First-principles data

1. hydroxylated monoclinic ZrO₂(-111) with 2.3 terminal OH, 2.3 bridging OH and 2.3 H₂O per nm², etch step HF(g) → F (on 1 Zr) + H (on 1 O) (HF splitting its H-F bond, starting over Zr and O), cell area 1.33 nm²: r2SCAN+rVV10 change in the cell's outward dipole (with the products adsorbed, from the surface before the step) -0.13 e Å
2. adsorbate-free GaP(110), etch step *GaCl + Cl2(g) → *GaCl-Cl + Cl (on 1 P), where Cl is shared with Ga (Cl2 splitting its Cl-Cl bond; once the site has reacted with 1 Cl2), cell area 1.25 nm²: r2SCAN+rVV10 change in the cell's outward dipole (with the products adsorbed, from the surface before the step) 0.04 e Å
3. Ge(100)-(2×1), with one OH and one H on each dimer, and every OH on the same side of the row, etch step (*Ge)2(*GeH)Ge(OH) + HBr(g) → (*Ge)(*GeH)GeBr(OH) + *GeH (HBr breaking the Ge-Ge back bond), at the Ge that starts bonded to O at 1.80, Ge at 2.44, Ge at 2.45 and Ge at 2.52 Å, whose 2.44 Å bond breaks, 1.28 nm² cell: r2SCAN+rVV10 change in the cell's outward dipole (after the step, with any gaseous product gone, from the surface before the step) -0.22 e Å
4. (101) surface of α-cristobalite SiO₂ with a single-silanol density of 4.9 nm⁻², etch step (*O)2SiCl2 + HCl(g) + H2O(g) → (*O)SiCl3 + *OH + H2O(g) (HCl breaking the Si-O back bond, with H2O as the proton's relay; once the site has reacted with 1 HCl), cell area 1.63 nm²: r2SCAN+rVV10 change in the cell's outward dipole (after the step, with any gaseous product gone, from the surface before the step) 0.20 e Å
5. AlN(10-10) passivated with a single NH₂ on every outermost Al and a single H on every outermost N, etch step *Al + *NH2 + HF(g) + NH3(g) → *Al-F + NH3(g) + NH3(g) (HF turning NH2 into NH3, with NH3 as the proton's relay), cell area 0.93 nm²: r2SCAN+rVV10 change in the cell's outward dipole (after the step, with any gaseous product gone, from the surface before the step) -0.14 e Å
6. (100) surface of Si₀.₅Ge₀.₅ in the 2×1 reconstruction with one F at each end of every dimer, etch step H(g) → H (on the site's neighbour Si), with the surface's Si-Si parted (the first reaction of H• near the Si-Si back bond of (*Ge)(*GeF)(*Si)SiF), near the site: one Si that starts bonded to Si at 2.35, Si at 2.36, Si at 2.37 and Ge at 2.40 Å, 1.22 nm² cell: r2SCAN+rVV10 (remark: one random arrangement of the alloy) change in the cell's outward dipole (with the products adsorbed, from the surface before the step) -0.06 e Å
7. silicon (100) surface in the 2×1 reconstruction with one hydrogen atom at each end of every dimer, etch step (*Si)2(*SiH)SiH + F2(g) → (*Si)(*SiH)SiHF + *SiF (F2 breaking the Si-Si back bond; biaxially strained by -2%), cell area 1.14 nm²: r2SCAN+rVV10 change in the cell's outward dipole (after the step, with any gaseous product gone, from the surface before the step) -0.17 e Å
8. clean (110) InP, reaction InCl(g) → InCl* (adsorption of a growth species), cell area 1.47 nm²: r2SCAN+rVV10 change in the cell's outward dipole (with the molecule adsorbed, from the slab before adsorption) 0.04 e Å
9. non-crystalline InGaZnO₄ bearing 6.9 surface OH groups per nm², reaction O-H* + ZrCl4 → O-ZrCl3* + HCl (first ligand exchange), cell area 1.16 nm²: r2SCAN+rVV10 (remark: one patch of a glass that a learned potential made; other bonds change too) change in the cell's outward dipole (at the transition state, from the surface before the step) -0.76 e Å, highest occupied level of the slab (after the step, with any gaseous product gone, relative to vacuum) -7.10 eV, lowest unoccupied level of the slab (after the step, with any gaseous product gone, relative to vacuum) -4.89 eV, change in the cell's outward dipole (after the step, with any gaseous product gone, from the surface before the step) -0.59 e Å
10. H-covered 4H-SiC(11-20), neutral S atom on C's site, 1.07 nm² cell: r2SCAN+rVV10 change in the cell's outward dipole (with S in the second atomic layer, from the slab with S in the fifth atomic layer) -0.53 e Å, change in the cell's outward dipole (with S in the third atomic layer, from the slab with S in the fifth atomic layer) 0.02 e Å
11. bare β-Si3N4(0001), reaction Ti(NMe2)3* → Ti(NMe2)2* + NMe2* (further dissociation; following Ti(NMe2)4 → Ti(NMe2)3* + NMe2*; the grafted Ti is bonded to three N of the surface), cell area 1.50 nm²: r2SCAN+rVV10 change in the cell's outward dipole (with the products adsorbed, from the surface before the step) 0.09 e Å
12. non-crystalline Si₂N₂O with functional groups at areal densities of 1.7 nm⁻² (NH₂), 3.4 nm⁻² (OH) and 3.4 nm⁻² (NH), etch step (*NH)(*O)SiF2 + HF(g) + H2O(g) → (*NH)SiF3 + *OH + H2O(g) (HF breaking the Si-O back bond, with H2O as the proton's relay; once the site has reacted with 1 HF), at the Si initially bonded to F at 1.58 and 1.60 Å, O at 1.62 Å and N at 1.68 Å, breaking its 1.62 Å bond, 1.18 nm² cell: r2SCAN+rVV10 (remark: one patch of a glass that a learned potential made; one site of one small amorphous model; the saddle covers only a later part of the step; the surface is metastable, as it has a lower form) change in the cell's outward dipole (at the transition state, from the surface before the step) -0.53 e Å, Hirshfeld charge of the reacting Si atom (at the transition state) 0.49 e, Hirshfeld charge of the reacting F atom (at the transition state) -0.16 e
13. bare anatase TiO2(101), reaction SiH(NMe2)3 → SiH(NMe2)2* + NMe2* (dissociative adsorption), 1.16 nm² cell: r2SCAN+rVV10 change in the cell's outward dipole (with the products adsorbed, from the surface before the step) 0.61 e Å
14. adsorbate-free amorphous Al₂O₃, etch step *AlF + HF(g) → *AlF-F + H (on 1 O) (HF splitting its H-F bond; once the site has reacted with 1 HF), at a site with one Al that starts bonded to F at 1.66, O at 1.71, O at 1.79 and O at 1.83 Å, 1.11 nm² cell: r2SCAN+rVV10 (remark: one patch of a glass that a learned potential made) change in the cell's outward dipole (with the products adsorbed, from the surface before the step) -0.36 e Å